Calculated properties

α-cristobalite SiO2(101) with a single-silanol density of 4.9 nm⁻², reaction O-H* + ScCp3 → O-Sc(C5H5)2* + CpH (first ligand exchange), simulation cell of area 1.63 nm²
functional: HSE06-D3(BJ)//r²SCAN+rVV10
calculated thin-slab Eg including surface states prior to reaction: 7.75 eV
E_HOMO (slab, vs. vacuum, before reaction): -9.20 eV
energy of the slab's lowest unoccupied state relative to the vacuum level before reaction: -1.44 eV
calculated final-state band gap Eg of the thin slab (with surface states, without any gas-phase product): 4.27 eV
E_HOMO − E_vac of the slab after the reaction step with any gaseous product removed: -6.05 eV
post-reaction slab LUMO (vs. vacuum, any volatile product removed): -1.78 eV

Si(110) with a single hydrogen atom chemisorbed on each first-layer silicon atom, etch step H2O2(g) → H2O (near the surface, with no covalent bond to it) + O (on the site's own Si and its neighbour Si), with the surface's Si-Si parted (the first reaction of H2O2 near the Si-Si back bond of (*Si)(*SiH)2SiF), in-plane cell area of 1.25 nm²
functional: r²SCAN+rVV10
remark: a structure isn't fully relaxed; its k-points omit Γ, so the gap may be too wide
calculated thin-slab energy gap at the reaction saddle point, taking surface states into account: 1.00 eV